DFT results

AsSeCl in C2/m, sheet, 3 layers by HSE06+D3 -> electron effective mass m* 0.48 mₑ
tetragonal NaBGeO4 in I-4, tetragonal by LAK -> electron effective mass m* 0.49 mₑ
monoclinic LiH2N in C2/c, monoclinic, 2D sheet, 3L by HISS -> electron effective mass m* 0.70 mₑ
rhombohedral CdBr2 (cadmium bromide) in R-3m, rhombohedral by HSE12s -> electron effective mass m* 0.30 mₑ
Ba3Mg4Zn2Sb6 in P31m by DFT-r2SCAN (remark: doubtful) -> electron effective mass m* 0.32 mₑ
rhombohedral InCdSbSe in R3m, rhombohedral by LAK -> electron effective mass m* 0.06 mₑ
cubic BiInRb2I6 in Fm-3m, cubic by r²SCAN-L -> electron effective mass m* 0.12 mₑ
triclinic InPbCsBrCl5 in P1, triclinic by DFT-r2SCAN -> electron effective mass m* 1.18 mₑ